r²SCAN predicts that 3R-MoSeS (space group R3m) has a Frohlich binding (hole) of 1 meV and a Frohlich binding (electron) of 1 meV.

r²SCAN gives triclinic Se3SiTl2 (space group P-1) a Frohlich binding (hole) of 32 meV and a Frohlich binding (electron) of 25 meV.

r²SCAN predicts that delafossite CuO2Y (space group R-3m) has a Frohlich binding (hole) of 216 meV and a Frohlich binding (electron) of 90 meV.

r²SCAN gives orthorhombic Ge2SSe (space group Pmc2_1) a Frohlich binding (hole) of 24 meV and a Frohlich binding (electron) of 14 meV.